DFT results

Crystal; Space group; System; Functional; Remark; Result
clean (001) surface of monoclinic WO3; -; ordered monolayer of the phosphonic acid C7H9O3P (R-PO(OH)2 → RPO3H* + H*, R = benzyl, H* on a surface anion), 1.84 × 10¹⁴ molecules/cm², 1 per cell; rev-vdW-DF2; "not checked against measurements; protons moved, so the layer isn't quite the equation's product"; "ΔE_rxn per molecule (vs uncoated surface + gas, negative if favourable) -2.25 eV; area-normalized reaction energy with respect to the uncoated substrate and the vapor (negative values favorable) -4.2 eV/nm²"
hexagonal La2O3; -; N-on-O substitution, spin state with total moment 0 μB for defect charge +1 and 1 μB for defect charge 0, metastable form of the defect at charge +1; r2SCAN; "one charge is never the lowest (negative U); a lower electronic state was found; less sure for a partly filled level; one charge would lose its carrier to a band"; "mass-weighted displacement ΔQ between charge states +1 and 0 0.84 amu^½ Å; ΔR_max between charge states +1 and 0 0.03 Å"
tetragonal Al3Nb; I4/mmm, no. 139; Si in solid solution, chemical potentials bounded by the elemental phases or spontaneous vacancy formation, competing compounds not considered; optB86b-vdW on r2SCAN geometries; the same calculation in r2SCAN missed its lab check; "activation energy for Al-vacancy-mediated diffusion at equilibrium under Nb-rich conditions, referenced to the most stable site 2.35 eV; equilibrium activation energy for diffusion by the Al vacancy mechanism, relative to its most stable site (Al-rich limit) 2.91 eV"
hydroxylated m-ZrO2(-111) at a bridging OH coverage of 4.5 nm⁻²; -; "N atom (in C11H24HfN3; bonded to 2 C and Hf; N-C 1.43 to 1.44 Å, N-Hf 2.10 Å) of reacted HfCp(NMe2)3 (turned into C11H24HfN3 (with H from the slab, on O)), adsorbed at a surface density of 0.75 × 10¹⁴ per cm²"; PBEsol ΔSCF on r2SCAN+rVV10 geometries; "not checked against measurements; other products may be lower"; N 1s CLS referenced to N bonded to 2 C and Hf in free CpHf(NMe2)3, average of 3 like atoms -0.90 eV
the reaction Si2H6* → SiH3SiH2* + H* on Ni/Si-terminated NiSi(111) precovered with 1.9 dmap per nm²; -; 1.54 nm² cell, dmap: 1-dimethylamino-2-propoxide; RPBE//rev-vdW-DF2; "not checked against measurements; an adsorbed state may be short-lived; the layer rearranges into a lower form than its reference; the layer has a lower arrangement that the search missed"; reaction energy E_rxn, non-interacting separate adsorbates -1.29 eV
4H-SiC; P63mc, no. 186; Cl-on-C substitution paired with a vanadium-on-Si substitution, on the quasi-cubic site of C and the quasi-cubic site of Si, net spin 3 μB at charge +1 and 2 μB at charge 0; r2SCAN; "the spin is unsure; from an extrapolated curve; such barriers missed their lab check, and real ones can be far lower"; classical hole capture barrier at charge 0 from the configuration coordinate diagram 1.66 eV
α-SnO; -; Mo in an interstitial position; HSE06; "an unsure finite-size correction; a lower state may be missing; less sure for a partly filled d or f shell; a charge may not be stable; this method missed its lab check"; "double donor level (2+/+) above E_v 0.06 eV; double donor level (2+/+) below E_c 0.27 eV"
aqueous-phase reaction of OH⁻ with Si(SiH3)(OH)2-SiH3 (Si cluster model) that breaks the Si-Si bond; -; with 6 extra explicit water molecules and 1 M etchant, via an associative route; ωB97M-V/SMD//B3LYP-D4; this method missed its lab check; "electronic energy of the pre-reaction complex with respect to the separated reactants -88.5 kJ/mol; ΔE_elec of TS1 (Si–O formation, 2 H transfers) vs. separated reactants -28.3 kJ/mol; electronic energy of INT1 (adduct) relative to the isolated reactants -73.4 kJ/mol; TS2 electronic energy referenced to the free reactants (Si-Si bond-breaking step) -64.8 kJ/mol; ΔE_el(separated reactants → IM2, bond broken and new group on the central atom) -85.3 kJ/mol; ΔE_el of the H-transfer transition state TS3 vs. separated reactants -72.3 kJ/mol"
O_i near the a-HfO2/a-In2O3 interface; -; 1.1 Å into the amorphous In2O3 from interface 2, bonded to 2 In + 1 O at charge +2, bonded to 1 Hf + 3 In at charge -2, Fermi level at the VBM of amorphous In2O3, against O2 molecules; HISS; "one site in one model; includes a wider rearrangement of the stack; not converged with the cell's size; not checked against measurements"; ΔH_f (q = -2) 5.04 eV
AlP (F-43m) with Se on 1.56% of the P sites (3.8×10²⁰ cm⁻³); -; periodic array of neutral dopants, at the undoped r2SCAN lattice, no spin-orbit coupling; r2SCAN; the same calculation in HSE06 missed its lab check; calculated doped-minus-undoped band gap difference using the host-like band edges -0.005 eV
O-deficient site (V_O) with added F close to the a-HfO2/a-In3GaZn2O8 interface; -; 2.0 Å from interface 1 on the amorphous HfO2 side; HSE06; "one site in one model; a lower structure may be missing; not checked against measurements"; binding energy (positive if bound) relative to interstitial F 5.7 Å into the amorphous HfO2, Fermi level at the VBM of amorphous In3GaZn2O8 0.23 eV
cubic CoSi; P213, no. 198; H interstitial migration, at the top of the highest barrier on the 3D diffusion pathway, 1 Co and 2 Si neighboring H; r2SCAN; rough, from a coarse k-mesh; relaxation volume 3.8 Å3
wurtzite AlN; -; Ca-on-Al substitution paired with a Mg-on-Al substitution, charge -1, spin 1/2, about Cs symmetry, nucleus: Ca with 5 N at 2.18 to 2.89 Å, part of the defect, 2.19 Å from the atom with the most spin; r2SCAN on HSE06 geometries; -; "quadrupole coupling constant e²qQ/h of ⁴³Ca -2.91 MHz; net unpaired spin inside the atomic Voronoi polyhedron 0.048 electrons"
m-phase Hf0.5Zr0.5O2 (P21/c) containing strontium at 6.25% and tungsten at 6.25% of all cations; -; zero stress, one Hf14Zr14Sr2W2O64 special quasirandom structure (SQS); r2SCAN+rVV10; not checked against measurements; total energy relative to the ferroelectric orthorhombic phase (Pca21) -19.3 meV per formula unit
WN; Pm-3m; Pt migration by the interstitial mechanism; PBEsol on r2SCAN geometries; not checked against measurements; "barrier to long-range 3D migration 4.49 eV; formation energy of the highest transition state for Pt migration, referenced to bulk Pt 7.98 eV; true interstitial energy above the ground-state configuration on a host lattice site 1.00 eV; migration barrier for purely interstitial diffusion, without occupying a host lattice site 3.49 eV"
wurtzite-phase ZnO(10-10), clean; -; band of the Mo-O stretch of O bonded to Mo and Zn (one mode per cell) at the reacting site after the step MoO2Cl2 → MoO2Cl* + Cl*, supercell cross-section 1.3 nm²; r2SCAN+rVV10; the product may have lower forms; "mean internuclear distance r of the bonds taking part in the stretch 1.748 Å; Cartesian interatomic force constant along the bond 34.7 eV/Å²"
bare cubic TaN(100), distorted; -; reaction MoO2Cl2 → MoO2Cl* + Cl* (dissociative adsorption), 1.54 nm² cell; transition-state theory on rev-vdW-DF2//r2SCAN+rVV10; "r2SCAN+rVV10 missed its lab check on barriers; its electronic state is in doubt; other bonds change too; the ideal slab's distortion is peculiar to this cell; the saddle may be that of another motion"; "lg(k/s⁻¹), adsorbed state → TS, at 100 °C -0.2; lg(k/s⁻¹), adsorbed state → TS, at 200 °C 2.5; lg(k/s⁻¹), adsorbed state → TS, at 300 °C 4.3; lg(k/s⁻¹), adsorbed state → TS, at 400 °C 5.5"
fluorinated m-ZrO2(-111) with 18.0 F/nm²; -; "reaction Zr* + 4 F* + 2 THF(g) → Zr vacancy + ZrF4(THF)2(g) at a top Zr atom (originally bonded to 6 F; already out on the surface, 6.4 Å from its lattice site), rebuilt surface, 1.33 nm² simulation cell"; HSE06-D3(BJ)//r2SCAN+rVV10; "not checked against measurements; the last uptake includes an O atom's return to its site; the surface has many rebuilt forms, and lower ones may exist; the surface is metastable, as it has a lower form"; overall reaction energy per atom removed 0.75 eV
vapor-phase ligand metathesis of B(CH2CH3)(CH3)2 with Zn(C2H5)2 giving B(CH2CH3)2(CH3) and Zn(C2H5)(CH3); -; -; PW6B95-D3(BJ)//ωB97X-D3(BJ); not checked against measurements; TS enthalpy at 298 K relative to separated reactants (singlet pathway, step 2 of 2) 5.1 kJ/mol
zinc-blende ZnS(110) at one H2S per top Zn, of which 1/3 have split into SH and H; -; "C atom (in C6H7N; bonded to H and 2 C; one of 5 alike) of reacted aniline (bonded to the surface, from which H2S came loose), adsorbed at a surface density of 0.82 × 10¹⁴ per cm²"; r2SCAN on r2SCAN+rVV10 geometries; "the surface is metastable, as it has a lower form; other products may be lower"; "ground-state q_Bader(C) -0.14 e; Bader charge on C in the core-hole state, including the charge of the hole -1.26 e; core-hole-induced increase in the adsorbate's Bader electron count (overestimates CT) 0.13; spread of the C 1s initial-state shifts across like atoms (highest minus lowest) 0.15 eV"
amorphous In-Ga oxide (In:Ga = 2:1); -; "Ga atom (bonded to 5 O; 3.82 Å from the defect) at an O vacancy (charge 0; the missing O was bonded to 2 In and 1 Ga; nearest metals Ga at 1.6 Å, In at 2.0 Å, In at 2.6 Å, In at 3.1 Å and In at 3.4 Å)"; LAK on r2SCAN geometries; "such values missed their lab check; a learned potential made the glass"; ⁷¹Ga NMR quadrupolar coupling parameter C_Q -9.9 MHz
loss of one H atom from adsorbed CH3CH2OH to the Ir(111) surface, leaving CH3CH2O* and H*, at a CH2CHCH2 precoverage of 2.9 per nm²; -; cell cross-section 1.03 nm^2; optB88-vdW//rev-vdW-DF2; "the same calculation in rev-vdW-DF2 missed its lab check on clean surfaces' barriers; it binds differently on the clean surface"; change in apparent activation energy relative to the clean surface, both measured from the gas phase 0.16 eV
Ge(111), each top Ge atom capped by one Cl, after adsorption of 6.4 Cl nm⁻²; -; reaction HCl(g) → Cl(surface) + 1/2 H2(g), 1.25 nm^2 surface supercell; HSE06//r2SCAN+rVV10; "r2SCAN+rVV10 missed its lab check on metals; a rebuilt layer, which a real surface needn't reach"; average reaction energy from zero to this coverage 0.03 eV
O vacancy near the interface of ZrO2/SiO2 on Si(001); -; depth 2.8 Å into a-ZrO2 from the second SiO2–ZrO2 interface (interface 3), bonded to 4 Zr; HSE06; one site in one model; "net magnetic moment (spin only) in charge state 0 0.00 μ_B; d_min(Zr–Zr) across the vacancy, q = 0 3.26 Å"